Calculations on wurtzite Al0.75Sc0.25N with Ca on 8.33% of the cation sites and Ti on 8.33% of the cation sites (stress-free, one quasi-random Al28Sc12Ti4Ca4N48 cell) with DFT-LDA (remark: the same calculation in r2SCAN+rVV10 missed its lab check) yield an ion-clamped dielectric constant perpendicular to c of 5.72 and an ε∞ (E ∥ c) of 6.06.
Calculations on wurtzite GaN alloyed with Mg and Ge at 8.33% and 8.33% of the cation sites, respectively (fully relaxed, single Ga40Mg4Ge4N48 SQS) with r²SCAN+rVV10 (remark: this method missed its lab check) yield an ion-clamped dielectric constant perpendicular to c of 5.35 and an ε∞ (E ∥ c) of 5.51.
Calculations on wurtzite GaN with Mg on 8.33% of the cation sites and Zr on 8.33% of the cation sites (stress-free, one quasi-random Ga40Mg4Zr4N48 cell) with GGA-PBEsol (remark: the same calculation in r2SCAN+rVV10 missed its lab check) yield an ion-clamped dielectric constant perpendicular to c of 6.10 and an ε∞ (E ∥ c) of 6.31.
With r²SCAN, we obtain for wurtzite-structure GaN with 33.3% of its cation sites occupied by In ((0001) film, +1% biaxial strain, one Ga32In16N48 SQS) (remark: the same calculation in r2SCAN+rVV10 missed its lab check) an ion-clamped dielectric constant perpendicular to c of 6.25 and an ε∞ (E ∥ c) of 6.37.
With GGA-PBEsol, we obtain for wurtzite AlN alloyed with B and Y at 4.17% and 4.17% of the cation sites, respectively (fully relaxed, single Al44B2Y2N48 SQS) (remark: the same calculation in r2SCAN+rVV10 missed its lab check) an ion-clamped dielectric constant perpendicular to c of 4.76 and an ε∞ (E ∥ c) of 4.95.
Calculations on wurtzite AlN with Y on 8.33% of the cation sites ((0001) film at +3% biaxial strain, one quasi-random Al44Y4N48 cell) with GGA-PBEsol (remark: the same calculation in r2SCAN+rVV10 missed its lab check) yield an ion-clamped dielectric constant perpendicular to c of 4.93 and an ε∞ (E ∥ c) of 5.12.
Calculations on wurtzite GaN with Sr on 8.33% of the cation sites and Ge on 8.33% of the cation sites (stress-free, one quasi-random Ga40Sr4Ge4N48 cell) with HSE (remark: the same calculation in r2SCAN+rVV10 missed its lab check) yield an ion-clamped dielectric constant perpendicular to c of 5.27 and an ε∞ (E ∥ c) of 5.40.
Calculations on wurtzite GaN alloyed with Li and Hf at 4.17% and 8.33% of the cation sites, respectively (fully relaxed, single Ga42Hf4Li2N48 SQS) with GGA-PBEsol (remark: the same calculation in r2SCAN+rVV10 missed its lab check) yield an ion-clamped dielectric constant perpendicular to c of 6.03 and an ε∞ (E ∥ c) of 6.24.
With DFT-LDA, we obtain for wurtzite GaN alloyed with Be and Si at 16.7% and 16.7% of the cation sites, respectively (fully relaxed, single Ga32Be8Si8N48 SQS) (remark: the same calculation in r2SCAN+rVV10 missed its lab check) an ion-clamped dielectric constant perpendicular to c of 5.33 and an ε∞ (E ∥ c) of 5.52.
With GGA-PBEsol, we obtain for wurtzite AlN alloyed with Mg and Ta at 25% and 12.5% of the cation sites, respectively ((0001) film, -1% biaxial strain, one Al30Mg12Ta6N48 SQS) (remark: the same calculation in r2SCAN+rVV10 missed its lab check) an ion-clamped dielectric constant perpendicular to c of 5.19 and an ε∞ (E ∥ c) of 5.61.
Calculations on wurtzite-structure AlN with 16.7% of its cation sites occupied by B ((0001) film, -1% biaxial strain, one Al40B8N48 SQS) with DFT-LDA (remark: the same calculation in r2SCAN+rVV10 missed its lab check) yield an ion-clamped dielectric constant perpendicular to c of 4.57 and an ε∞ (E ∥ c) of 4.81.
With GGA-PBEsol, we obtain for wz-GaN alloyed with P at an anion fraction of 4.17% (σ = 0, Ga48P2N46 supercell) (remark: the same calculation in r2SCAN+rVV10 missed its lab check) an ion-clamped dielectric constant perpendicular to c of 6.13 and an ε∞ (E ∥ c) of 6.40.
Calculations on wurtzite AlN with Be on 18.8% of the cation sites and compensating vacancies on 6.25% of the N sites (fully relaxed, single Al39Be9N45 SQS) with HSE (remark: the same calculation in r2SCAN+rVV10 missed its lab check) yield an ion-clamped dielectric constant perpendicular to c of 4.06 and an ε∞ (E ∥ c) of 4.23.
With r²SCAN+rVV10, we obtain for wurtzite AlN with Zn on 16.7% of the cation sites and Si on 16.7% of the cation sites ((0001) film at +1% biaxial strain, one quasi-random Al32Zn8Si8N48 cell) (remark: this method missed its lab check) an ion-clamped dielectric constant perpendicular to c of 4.50 and an ε∞ (E ∥ c) of 4.65.
With r²SCAN+rVV10, we obtain for wurtzite GaN with Sc on 41.7% of the cation sites ((0001) film at -3% biaxial strain, one quasi-random Ga28Sc20N48 cell) (remark: this method missed its lab check) an ion-clamped dielectric constant perpendicular to c of 5.76 and an ε∞ (E ∥ c) of 5.95.
Calculations on wurtzite-structure GaN with 33.3% of its cation sites occupied by La ((0001) film, -2% biaxial strain, one Ga32La16N48 SQS) with r²SCAN+rVV10 (remark: this method missed its lab check) yield an ion-clamped dielectric constant perpendicular to c of 6.86 and an ε∞ (E ∥ c) of 6.99.
With HSE, we obtain for wurtzite AlN with Mg on 4.17% of the cation sites and O on 4.17% of the anion sites (stress-free, one quasi-random Al46Mg2N46O2 cell) (remark: the same calculation in r2SCAN+rVV10 missed its lab check) an ion-clamped dielectric constant perpendicular to c of 4.08 and an ε∞ (E ∥ c) of 4.25.
With DFT-LDA, we obtain for Zn,O-codoped wurtzite AlN with 8.33% of the cation sites occupied by Zn and 8.33% of the anion sites by O (fully relaxed, single Al44Zn4N44O4 SQS) (remark: the same calculation in r2SCAN+rVV10 missed its lab check) an ion-clamped dielectric constant perpendicular to c of 4.45 and an ε∞ (E ∥ c) of 4.66.
Calculations on wurtzite GaN alloyed with Mg and Nb at 33.3% and 16.7% of the cation sites, respectively (fully relaxed, single Ga24Mg16Nb8N48 SQS) with HSE (remark: the same calculation in r2SCAN+rVV10 missed its lab check) yield an ion-clamped dielectric constant perpendicular to c of 5.38 and an ε∞ (E ∥ c) of 5.59.
With HSE, we obtain for wurtzite AlN alloyed with Mg and Ti at 25% and 25% of the cation sites, respectively (fully relaxed, single Al24Mg12Ti12N48 SQS) (remark: the same calculation in r2SCAN+rVV10 missed its lab check) an ion-clamped dielectric constant perpendicular to c of 4.95 and an ε∞ (E ∥ c) of 5.19.
With GGA-PBEsol, we obtain for wurtzite-structure ZnO with 33.3% of its cation sites occupied by Mg ((0001) film, +1% biaxial strain, one Zn32Mg16O48 SQS) (remark: the same calculation in r2SCAN+rVV10 missed its lab check) an ion-clamped dielectric constant perpendicular to c of 4.12 and an ε∞ (E ∥ c) of 4.19.
Calculations on wurtzite AlN alloyed with Ca and Zr at 25% and 25% of the cation sites, respectively (fully relaxed, single Al24Ca12Zr12N48 SQS) with GGA-PBEsol (remark: the same calculation in r2SCAN+rVV10 missed its lab check) yield an ion-clamped dielectric constant perpendicular to c of 5.95 and an ε∞ (E ∥ c) of 6.19.
Calculations on wurtzite Al0.75Sc0.25N alloyed with Zn and Si at 4.17% and 4.17% of the cation sites, respectively (fully relaxed, single Al32Sc12Si2Zn2N48 SQS) with r²SCAN (remark: the same calculation in r2SCAN+rVV10 missed its lab check) yield an ion-clamped dielectric constant perpendicular to c of 4.85 and an ε∞ (E ∥ c) of 5.07.
With r²SCAN+rVV10, we obtain for wurtzite Al0.67Sc0.33N with Ca on 6.25% of the cation sites and compensating vacancies on 2.08% of the N sites (fully relaxed, single Al29Sc16Ca3N47 SQS) (remark: this method missed its lab check) an ion-clamped dielectric constant perpendicular to c of 5.10 and an ε∞ (E ∥ c) of 5.31.
Calculations on wurtzite GaN alloyed with Ca and Nb at 4.17% and 2.08% of the cation sites, respectively (fully relaxed, single Ga45Ca2NbN48 SQS) with DFT-LDA (remark: the same calculation in r2SCAN+rVV10 missed its lab check) yield an ion-clamped dielectric constant perpendicular to c of 5.86 and an ε∞ (E ∥ c) of 6.06.
Calculations on wurtzite ZnO with Na on 8.33% of the cation sites and In on 8.33% of the cation sites (stress-free, one quasi-random Zn40Na4In4O48 cell) with DFT-LDA (remark: the same calculation in r2SCAN+rVV10 missed its lab check; the gap is narrow, which makes responses unsure) yield an ion-clamped dielectric constant perpendicular to c of 5.47 and an ε∞ (E ∥ c) of 5.45.
With r²SCAN+rVV10, we obtain for wurtzite AlN with Ti on 8.33% of the cation sites and C on 8.33% of the anion sites (stress-free, one quasi-random Al44Ti4C4N44 cell) (remark: this method missed its lab check) an ion-clamped dielectric constant perpendicular to c of 4.69 and an ε∞ (E ∥ c) of 5.03.
With GGA-PBEsol, we obtain for wurtzite-structure AlN with 27.1% of its cation sites occupied by Sc ((0001) film, 0% biaxial strain, one Al35Sc13N48 SQS) (remark: the same calculation in r2SCAN+rVV10 missed its lab check) an ion-clamped dielectric constant perpendicular to c of 5.25 and an ε∞ (E ∥ c) of 5.53.
Calculations on wurtzite ZnO alloyed with Li and Y at 4.17% and 4.17% of the cation sites, respectively (fully relaxed, single Zn44Li2Y2O48 SQS) with r²SCAN (remark: the same calculation in r2SCAN+rVV10 missed its lab check) yield an ion-clamped dielectric constant perpendicular to c of 4.18 and an ε∞ (E ∥ c) of 4.24.
With r²SCAN, we obtain for wurtzite Al0.67Sc0.33N with Ti on 8.33% of the cation sites and C on 8.33% of the anion sites (stress-free, one quasi-random Al28Sc16Ti4C4N44 cell) (remark: the same calculation in r2SCAN+rVV10 missed its lab check) an ion-clamped dielectric constant perpendicular to c of 5.55 and an ε∞ (E ∥ c) of 5.92.
With GGA-PBEsol, we obtain for wurtzite AlN alloyed with Zn and Si at 8.33% and 8.33% of the cation sites, respectively ((0001) film, -3% biaxial strain, one Al40Zn4Si4N48 SQS) (remark: the same calculation in r2SCAN+rVV10 missed its lab check) an ion-clamped dielectric constant perpendicular to c of 4.63 and an ε∞ (E ∥ c) of 4.98.
With DFT-LDA, we obtain for wurtzite ZnO with Be on 25% of the cation sites ((0001) film at 0% biaxial strain, one quasi-random Zn36Be12O48 cell) (remark: the same calculation in r2SCAN+rVV10 missed its lab check) an ion-clamped dielectric constant perpendicular to c of 4.21 and an ε∞ (E ∥ c) of 4.30.